Simulation summary

substitutional yttrium on an molybdenum site in a-MoN, mean over sites by PBEsol on r²SCAN geometries (remark: not checked against measurements; a learned potential made the glass; the glass settled further at some sites; only 2 sites gave a value; sites were chosen for an easy hop of the host's atom) -> vacancy binding energy, E$_{b}$, with a neighbouring Mo vacancy (positive if attractive) 1.49 eV, activation energy of the vacancy hop relative to that of Mo itself (difference in barriers minus vacancy binding) -2.39 eV
B on Mo's site in amorphous Mo2C, mean over sites by PBEsol on r²SCAN geometries (remark: not checked against measurements; a learned potential made the glass; some hops differ from the host atom's; only 2 sites gave a value; sites were chosen for an easy hop of the host's atom) -> vacancy binding energy, E$_{b}$, with a neighbouring Mo vacancy (positive if attractive) 0.11 eV, activation energy of the vacancy hop relative to that of Mo itself (difference in barriers minus vacancy binding) 0.25 eV